Computed values

crystal	space group	case	functional	calculated E_gap [eV]
MgTi2O4	Fd-3m	+2.4% uniaxial strain along [111]	GFN1-xTB (tight binding)	0.00